Simulation summary

[DFT-r2SCAN] Sc3Al2N5 (I4/mmm): C33 = 408.6 GPa, C44 = 202.8 GPa, Poisson's ratio (Voigt–Reuss–Hill average) = 0.190, longitudinal wave speed cL in a polycrystal = 10.48 km/s, polycrystalline transverse sound velocity = 6.489 km/s, elastic Debye temperature θD = 977.5 K
[DFT-HSE06] rhombohedral Cl6In2NaSc (R3, No. 146): C33 = 16.69 GPa, C44 = 7.76 GPa, Poisson's ratio (Voigt–Reuss–Hill average) = 0.335, longitudinal wave speed cL in a polycrystal = 2.819 km/s, polycrystalline transverse sound velocity = 1.406 km/s, elastic Debye temperature θD = 154.1 K
[DFT-PBEsol] tetragonal CsNaO4Os (I-4, No. 82): C33 = 23.98 GPa, C44 = 3.55 GPa, Poisson's ratio (Voigt–Reuss–Hill average) = 0.346, longitudinal wave speed cL in a polycrystal = 2.334 km/s, polycrystalline transverse sound velocity = 1.133 km/s, elastic Debye temperature θD = 133.3 K
[DFT-HSE06] trigonal CSiSn (P-3m1, No. 164): C33 = 268.1 GPa, C44 = 66.70 GPa, Poisson's ratio (Voigt–Reuss–Hill average) = 0.219, longitudinal wave speed cL in a polycrystal = 6.600 km/s, polycrystalline transverse sound velocity = 3.958 km/s, elastic Debye temperature θD = 504.6 K
[DFT-PBEsol] tetragonal HfTa5Ti2 (I4/mmm, No. 139): C33 = 206.4 GPa, C44 = 55.10 GPa, Poisson's ratio (Voigt–Reuss–Hill average) = 0.383, longitudinal wave speed cL in a polycrystal = 4.019 km/s, polycrystalline transverse sound velocity = 1.752 km/s, elastic Debye temperature θD = 226.1 K
[DFT-PBEsol] rhombohedral Na2O6SiTe (R3, No. 146): C33 = 115.0 GPa, C44 = 27.86 GPa, Poisson's ratio (Voigt–Reuss–Hill average) = 0.272, longitudinal wave speed cL in a polycrystal = 6.110 km/s, polycrystalline transverse sound velocity = 3.420 km/s, elastic Debye temperature θD = 501.7 K
[DFT-PBEsol] tetragonal AlGeNaO4 (I-4, No. 82): C33 = 60.75 GPa, C44 = 34.07 GPa, Poisson's ratio (Voigt–Reuss–Hill average) = 0.271, longitudinal wave speed cL in a polycrystal = 5.241 km/s, polycrystalline transverse sound velocity = 2.938 km/s, elastic Debye temperature θD = 403.3 K
[optB88-vdW] trigonal CsF6GeLi (P312, No. 149): C33 = 57.54 GPa, C44 = 16.65 GPa, Poisson's ratio (Voigt–Reuss–Hill average) = 0.315, longitudinal wave speed cL in a polycrystal = 3.803 km/s, polycrystalline transverse sound velocity = 1.976 km/s, elastic Debye temperature θD = 257.2 K
[DFT-PBEsol] hexagonal GeRu6Si2 (P-62m, No. 189): C33 = 397.3 GPa, C44 = 143.9 GPa, Poisson's ratio (Voigt–Reuss–Hill average) = 0.336, longitudinal wave speed cL in a polycrystal = 6.262 km/s, polycrystalline transverse sound velocity = 3.111 km/s, elastic Debye temperature θD = 436.3 K
[DFT-PBEsol] SrInGeH (P3m1): C33 = 52.69 GPa, C44 = 33.93 GPa, Poisson's ratio (Voigt–Reuss–Hill average) = 0.205, longitudinal wave speed cL in a polycrystal = 4.059 km/s, polycrystalline transverse sound velocity = 2.473 km/s, elastic Debye temperature θD = 294.3 K
[DFT-PBEsol] hexagonal RhRuTa (P63/mmc, No. 194): C33 = 505.9 GPa, C44 = 50.17 GPa, Poisson's ratio (Voigt–Reuss–Hill average) = 0.350, longitudinal wave speed cL in a polycrystal = 5.269 km/s, polycrystalline transverse sound velocity = 2.529 km/s, elastic Debye temperature θD = 344.5 K
[GAM] trigonal BrCaO6Tl (P312, No. 149): C33 = 96.40 GPa, C44 = 24.42 GPa, Poisson's ratio (Voigt–Reuss–Hill average) = 0.319, longitudinal wave speed cL in a polycrystal = 4.730 km/s, polycrystalline transverse sound velocity = 2.441 km/s, elastic Debye temperature θD = 337.1 K
[DFT-PBEsol] rhombohedral Au2In4Ni (R-3m, No. 166): C33 = 133.3 GPa, C44 = 37.23 GPa, Poisson's ratio (Voigt–Reuss–Hill average) = 0.381, longitudinal wave speed cL in a polycrystal = 3.344 km/s, polycrystalline transverse sound velocity = 1.469 km/s, elastic Debye temperature θD = 178.9 K
[DFT-PBEsol] hexagonal AgIn2Ni3 (P6/mmm, No. 191): C33 = 222.9 GPa, C44 = 41.11 GPa, intraband plasma frequency ωp (isotropic average) = 5.029 eV, basal-plane Drude plasma energy ħω_p = 4.150 eV, c-axis Drude plasma frequency = 6.435 eV, product of resistivity and electron mean free path, averaged over directions = 9.471 10⁻¹⁶ Ω m²
[DFT-HSE06] tetragonal Au3LiLu4 (P4/mmm, No. 123): C33 = 89.27 GPa, C44 = 39.69 GPa, Poisson's ratio (Voigt–Reuss–Hill average) = 0.269, longitudinal wave speed cL in a polycrystal = 2.997 km/s, polycrystalline transverse sound velocity = 1.685 km/s, elastic Debye temperature θD = 197.8 K
[r2SCAN+rVV10] TiHf3S5Se3 (P3m1): C33 = 35.61 GPa, C44 = 7.26 GPa, Poisson's ratio (Voigt–Reuss–Hill average) = 0.244